Simulation summary

Within HSE, the AlGaPSb(010) surface (space group Cm) (t$_{film}$ = 8.2 Å) is found to have a VBM depth below vacuum of 5.26 eV.
A sheet of HfSeTe (space group C2/m) (1 layer) was studied in r²SCAN+D3(BJ), where its VBM depth below vacuum equals 5.07 eV.
the AlHg$_{2}$AgS$_{4}$(100) surface (space group I$\bar{4}$2m) (t$_{film}$ = 14.4 Å) was studied in GGA-PBEsol, where its VBM depth below vacuum equals 6.27 eV.
Within HISS, the BiMnCsCl$_{6}$(11$\bar{2}$0) surface (space group P312) (t$_{film}$ = 10.2 Å) is found to have a VBM depth below vacuum of 7.79 eV.
Within HISS+SOC, the Na$_{3}$Ba$_{3}$As$_{2}$Bi(10$\bar{1}$0) surface (space group P$\bar{6}$2m) (t$_{film}$ = 7.1 Å) is found to have a VBM depth below vacuum of 2.23 eV.
the ZnBaP(110) surface (space group C2/m) (t$_{film}$ = 11.7 Å) was studied in BEEF-vdW, where its VBM depth below vacuum equals 2.96 eV.
Within HSE, the Zn$_{4}$STe$_{3}$(100) surface (space group I$\bar{4}$2m) (t$_{film}$ = 11.8 Å) is found to have a VBM depth below vacuum of 5.07 eV.
Within r²SCAN, the ZnHg$_{2}$STe$_{2}$(100) surface (space group I$\bar{4}$m2) (t$_{film}$ = 6.5 Å) is found to have a VBM depth below vacuum of 5.20 eV.